Simulation summary

| Formula | Symmetry | Case | Method | Density of states within about 0.4 eV of the Fermi energy [states/eV per atom] |
|---|---|---|---|---|
| CuCa2N2 | I4/mmm, tetragonal | neutral copper self-interstitial, 25-atom simulation cell | DFT (LDA) | 0.551 |